DFT results

Crystal	System	Method	Remark	Result
single gas-phase pair of neutral Kr and Te atoms	lowest state found, head-on (180° c.m. scattering), c.m. energies	scalar-relativistic LDA	not checked against measurements	minimum internuclear distance at a collision energy of 1000 eV 0.687 angstrom; minimum internuclear distance at a collision energy of 3000 eV 0.4824 angstrom
single gas-phase pair of neutral Rb and Cs atoms	lowest state found, head-on (180° c.m. scattering), c.m. energies	scalar-relativistic r²SCAN	not checked against measurements	minimum internuclear distance at a collision energy of 1 eV 2.865 angstrom; minimum internuclear distance at a collision energy of 3 eV 2.462 angstrom; minimum internuclear distance at a collision energy of 10 eV 2.048 angstrom; minimum internuclear distance at a collision energy of 30 eV 1.682 angstrom; minimum internuclear distance at a collision energy of 100 eV 1.292 angstrom; minimum internuclear distance at a collision energy of 300 eV 0.972 angstrom
single gas-phase pair of neutral Nb and Re atoms	lowest state found, head-on (180° c.m. scattering), c.m. energies	scalar-relativistic CCSD(T)	not checked against measurements; lacks spin-orbit coupling, which matters here; less sure, as one determinant describes the pair poorly	minimum internuclear distance at a collision energy of 3 eV 1.589 angstrom; minimum internuclear distance at a collision energy of 10 eV 1.500 angstrom; minimum internuclear distance at a collision energy of 30 eV 1.357 angstrom; minimum internuclear distance at a collision energy of 100 eV 1.149 angstrom
single gas-phase pair of neutral Ba and Hg atoms	lowest state found, head-on (180° c.m. scattering), c.m. energies	scalar-relativistic ωB97M-V	not checked against measurements	minimum internuclear distance at a collision energy of 1 eV 2.818 angstrom; minimum internuclear distance at a collision energy of 3 eV 2.384 angstrom; minimum internuclear distance at a collision energy of 10 eV 1.960 angstrom; minimum internuclear distance at a collision energy of 30 eV 1.628 angstrom; minimum internuclear distance at a collision energy of 100 eV 1.306 angstrom; minimum internuclear distance at a collision energy of 300 eV 1.046 angstrom
single gas-phase pair of neutral Li and Ga atoms	lowest state found, head-on (180° c.m. scattering), c.m. energies	scalar-relativistic ωB97M-V	not checked against measurements	minimum internuclear distance at a collision energy of 1 eV 1.768 angstrom; minimum internuclear distance at a collision energy of 3 eV 1.518 angstrom; minimum internuclear distance at a collision energy of 10 eV 1.189 angstrom; minimum internuclear distance at a collision energy of 30 eV 0.900 angstrom; minimum internuclear distance at a collision energy of 100 eV 0.646 angstrom; minimum internuclear distance at a collision energy of 300 eV 0.4414 angstrom
single gas-phase pair of neutral Ag and Au atoms	lowest state found, head-on (180° c.m. scattering), c.m. energies	scalar-relativistic LDA	not checked against measurements	minimum internuclear distance at a collision energy of 1 eV 1.944 angstrom; minimum internuclear distance at a collision energy of 3 eV 1.869 angstrom; minimum internuclear distance at a collision energy of 10 eV 1.712 angstrom; minimum internuclear distance at a collision energy of 30 eV 1.507 angstrom; minimum internuclear distance at a collision energy of 100 eV 1.243 angstrom; minimum internuclear distance at a collision energy of 300 eV 0.993 angstrom
an isolated pair of neutral Na and Cu atoms	lowest electronic state found, head-on collision, by centre-of-mass energy	scalar-relativistic Hartree-Fock	not checked against measurements	minimum internuclear distance at a collision energy of 1 eV 1.992 angstrom; minimum internuclear distance at a collision energy of 3 eV 1.698 angstrom; minimum internuclear distance at a collision energy of 10 eV 1.369 angstrom; minimum internuclear distance at a collision energy of 30 eV 1.111 angstrom; minimum internuclear distance at a collision energy of 100 eV 0.863 angstrom; minimum internuclear distance at a collision energy of 300 eV 0.635 angstrom
single gas-phase pair of neutral P and Sb atoms	lowest state found, head-on (180° c.m. scattering), c.m. energies	scalar-relativistic MP2	not checked against measurements; less sure, as one determinant describes the pair poorly; the basis may hold a barely bound electron too tightly	minimum internuclear distance at a collision energy of 3000 eV 0.3812 angstrom
single gas-phase pair of neutral Se and Pt atoms	lowest state found, head-on (180° c.m. scattering), c.m. energies	scalar-relativistic PBE0	not checked against measurements	minimum internuclear distance at a collision energy of 300 eV 0.927 angstrom; minimum internuclear distance at a collision energy of 1000 eV 0.686 angstrom; minimum internuclear distance at a collision energy of 3000 eV 0.507 angstrom
single gas-phase pair of neutral P and V atoms	lowest state found, head-on (180° c.m. scattering), c.m. energies	scalar-relativistic CCSD(T)	not checked against measurements	minimum internuclear distance at a collision energy of 1 eV 1.631 angstrom; minimum internuclear distance at a collision energy of 3 eV 1.554 angstrom; minimum internuclear distance at a collision energy of 10 eV 1.394 angstrom; minimum internuclear distance at a collision energy of 100 eV 0.917 angstrom; minimum internuclear distance at a collision energy of 300 eV 0.688 angstrom; minimum internuclear distance at a collision energy of 1000 eV 0.4503 angstrom
an isolated pair of neutral Be and Pd atoms	lowest electronic state found, head-on collision, by centre-of-mass energy	scalar-relativistic LDA	not checked against measurements	minimum internuclear distance at a collision energy of 1000 eV 0.3573 angstrom; minimum internuclear distance at a collision energy of 3000 eV 0.2205 angstrom
single gas-phase pair of neutral Zn and Ag atoms	lowest state found, head-on (180° c.m. scattering), c.m. energies	scalar-relativistic ωB97M-V	not checked against measurements	minimum internuclear distance at a collision energy of 1 eV 2.014 angstrom; minimum internuclear distance at a collision energy of 3 eV 1.844 angstrom; minimum internuclear distance at a collision energy of 10 eV 1.606 angstrom; minimum internuclear distance at a collision energy of 30 eV 1.368 angstrom; minimum internuclear distance at a collision energy of 100 eV 1.103 angstrom; minimum internuclear distance at a collision energy of 300 eV 0.856 angstrom
an isolated pair of neutral N and As atoms	lowest electronic state found, head-on collision, by centre-of-mass energy	scalar-relativistic PBE0	not checked against measurements	minimum internuclear distance at a collision energy of 1000 eV 0.3883 angstrom; minimum internuclear distance at a collision energy of 3000 eV 0.2432 angstrom
an isolated pair of neutral Fe and Kr atoms	lowest electronic state found, head-on collision, by centre-of-mass energy	scalar-relativistic LDA	not checked against measurements	minimum internuclear distance at a collision energy of 1 eV 2.030 angstrom; minimum internuclear distance at a collision energy of 3 eV 1.789 angstrom; minimum internuclear distance at a collision energy of 10 eV 1.531 angstrom; minimum internuclear distance at a collision energy of 30 eV 1.287 angstrom; minimum internuclear distance at a collision energy of 100 eV 1.019 angstrom; minimum internuclear distance at a collision energy of 300 eV 0.798 angstrom
an isolated pair of neutral Cs and Ta atoms	lowest electronic state found, head-on collision, by centre-of-mass energy	scalar-relativistic LDA	not checked against measurements; lacks spin-orbit coupling, which matters here	minimum internuclear distance at a collision energy of 1 eV 2.223 angstrom; minimum internuclear distance at a collision energy of 3 eV 2.066 angstrom; minimum internuclear distance at a collision energy of 10 eV 1.828 angstrom; minimum internuclear distance at a collision energy of 30 eV 1.574 angstrom; minimum internuclear distance at a collision energy of 100 eV 1.276 angstrom
an isolated pair of neutral Ba and Tl atoms	lowest electronic state found, head-on collision, by centre-of-mass energy	scalar-relativistic LDA	not checked against measurements	minimum internuclear distance at a collision energy of 300 eV 1.049 angstrom; minimum internuclear distance at a collision energy of 1000 eV 0.788 angstrom; minimum internuclear distance at a collision energy of 3000 eV 0.579 angstrom
an isolated pair of neutral W and Pb atoms	lowest electronic state found, head-on collision, by centre-of-mass energy	scalar-relativistic LDA	not checked against measurements; lacks spin-orbit coupling, which matters here	minimum internuclear distance at a collision energy of 1 eV 2.032 angstrom; minimum internuclear distance at a collision energy of 3 eV 1.951 angstrom; minimum internuclear distance at a collision energy of 10 eV 1.784 angstrom; minimum internuclear distance at a collision energy of 30 eV 1.562 angstrom; minimum internuclear distance at a collision energy of 100 eV 1.285 angstrom
single gas-phase pair of neutral Xe and Lu atoms	lowest state found, head-on (180° c.m. scattering), c.m. energies	scalar-relativistic MP2	not checked against measurements	minimum internuclear distance at a collision energy of 1 eV 2.660 angstrom; minimum internuclear distance at a collision energy of 3 eV 2.329 angstrom; minimum internuclear distance at a collision energy of 10 eV 1.954 angstrom; minimum internuclear distance at a collision energy of 30 eV 1.624 angstrom; minimum internuclear distance at a collision energy of 100 eV 1.283 angstrom; minimum internuclear distance at a collision energy of 300 eV 1.002 angstrom
an isolated pair of neutral Se and Sr atoms	lowest electronic state found, head-on collision, by centre-of-mass energy	scalar-relativistic ωB97M-V	not checked against measurements	minimum internuclear distance at a collision energy of 1000 eV 0.621 angstrom; minimum internuclear distance at a collision energy of 3000 eV 0.4377 angstrom
an isolated pair of neutral B and Ga atoms	lowest electronic state found, head-on collision, by centre-of-mass energy	scalar-relativistic PBE0	not checked against measurements	minimum internuclear distance at a collision energy of 1000 eV 0.3322 angstrom; minimum internuclear distance at a collision energy of 3000 eV 0.2029 angstrom
single gas-phase pair of neutral Cd atoms	lowest state found, head-on (180° c.m. scattering), c.m. energies	scalar-relativistic MP2	not checked against measurements	minimum internuclear distance at a collision energy of 1 eV 2.340 angstrom; minimum internuclear distance at a collision energy of 3 eV 2.081 angstrom; minimum internuclear distance at a collision energy of 10 eV 1.787 angstrom; minimum internuclear distance at a collision energy of 30 eV 1.523 angstrom; minimum internuclear distance at a collision energy of 100 eV 1.235 angstrom
single gas-phase pair of neutral Y atoms	lowest state found, head-on (180° c.m. scattering), c.m. energies	scalar-relativistic CCSD(T)	not checked against measurements	minimum internuclear distance at a collision energy of 1000 eV 0.644 angstrom
an isolated pair of neutral Rb and La atoms	lowest electronic state found, head-on collision, by centre-of-mass energy	scalar-relativistic r²SCAN	not checked against measurements	minimum internuclear distance at a collision energy of 300 eV 0.965 angstrom; minimum internuclear distance at a collision energy of 1000 eV 0.699 angstrom; minimum internuclear distance at a collision energy of 3000 eV 0.4951 angstrom
single gas-phase pair of neutral Fe and Bi atoms	lowest state found, head-on (180° c.m. scattering), c.m. energies	scalar-relativistic ωB97M-V	not checked against measurements	minimum internuclear distance at a collision energy of 1000 eV 0.665 angstrom; minimum internuclear distance at a collision energy of 3000 eV 0.4845 angstrom
single gas-phase pair of neutral P and Ru atoms	lowest state found, head-on (180° c.m. scattering), c.m. energies	scalar-relativistic Hartree-Fock	not checked against measurements	minimum internuclear distance at a collision energy of 1 eV 1.906 angstrom; minimum internuclear distance at a collision energy of 3 eV 1.742 angstrom; minimum internuclear distance at a collision energy of 10 eV 1.500 angstrom; minimum internuclear distance at a collision energy of 30 eV 1.268 angstrom; minimum internuclear distance at a collision energy of 100 eV 1.011 angstrom; minimum internuclear distance at a collision energy of 300 eV 0.777 angstrom
single gas-phase pair of neutral S and Os atoms	lowest state found, head-on (180° c.m. scattering), c.m. energies	scalar-relativistic Hartree-Fock	not checked against measurements; lacks spin-orbit coupling, which matters here	minimum internuclear distance at a collision energy of 1 eV 1.768 angstrom; minimum internuclear distance at a collision energy of 3 eV 1.685 angstrom; minimum internuclear distance at a collision energy of 10 eV 1.524 angstrom; minimum internuclear distance at a collision energy of 30 eV 1.311 angstrom; minimum internuclear distance at a collision energy of 100 eV 1.055 angstrom
single gas-phase pair of neutral Sc and Bi atoms	lowest state found, head-on (180° c.m. scattering), c.m. energies	scalar-relativistic CCSD(T)	not checked against measurements; lacks spin-orbit coupling, which matters here	minimum internuclear distance at a collision energy of 1 eV 2.100 angstrom; minimum internuclear distance at a collision energy of 3 eV 1.986 angstrom; minimum internuclear distance at a collision energy of 10 eV 1.770 angstrom; minimum internuclear distance at a collision energy of 30 eV 1.501 angstrom; minimum internuclear distance at a collision energy of 100 eV 1.185 angstrom
an isolated pair of neutral Cr and Ag atoms	lowest electronic state found, head-on collision, by centre-of-mass energy	scalar-relativistic CCSD(T)	not checked against measurements; less sure, as one determinant describes the pair poorly	minimum internuclear distance at a collision energy of 1 eV 1.946 angstrom; minimum internuclear distance at a collision energy of 3 eV 1.817 angstrom
single gas-phase pair of neutral V and Lu atoms	lowest state found, head-on (180° c.m. scattering), c.m. energies	scalar-relativistic MP2	not checked against measurements	minimum internuclear distance at a collision energy of 100 eV 1.029 angstrom; minimum internuclear distance at a collision energy of 300 eV 0.826 angstrom; minimum internuclear distance at a collision energy of 1000 eV 0.615 angstrom; minimum internuclear distance at a collision energy of 3000 eV 0.4429 angstrom
single gas-phase pair of neutral Rh and Re atoms	lowest state found, head-on (180° c.m. scattering), c.m. energies	scalar-relativistic MP2	not checked against measurements; lacks spin-orbit coupling, which matters here; far from CCSD(T), as second order isn't enough	minimum internuclear distance at a collision energy of 1 eV 1.697 angstrom; minimum internuclear distance at a collision energy of 3 eV 1.654 angstrom; minimum internuclear distance at a collision energy of 10 eV 1.547 angstrom
an isolated pair of neutral Ne and Ir atoms	lowest electronic state found, head-on collision, by centre-of-mass energy	scalar-relativistic ωB97M-V	not checked against measurements; lacks spin-orbit coupling, which matters here	minimum internuclear distance at a collision energy of 1 eV 2.074 angstrom; minimum internuclear distance at a collision energy of 3 eV 1.739 angstrom; minimum internuclear distance at a collision energy of 10 eV 1.458 angstrom; minimum internuclear distance at a collision energy of 30 eV 1.220 angstrom; minimum internuclear distance at a collision energy of 100 eV 0.962 angstrom
single gas-phase pair of neutral O and Si atoms	lowest state found, head-on (180° c.m. scattering), c.m. energies	scalar-relativistic PBE0	not checked against measurements	minimum internuclear distance at a collision energy of 1 eV 1.137 angstrom; minimum internuclear distance at a collision energy of 3 eV 1.111 angstrom; minimum internuclear distance at a collision energy of 10 eV 1.042 angstrom; minimum internuclear distance at a collision energy of 30 eV 0.925 angstrom; minimum internuclear distance at a collision energy of 100 eV 0.727 angstrom; minimum internuclear distance at a collision energy of 300 eV 0.4986 angstrom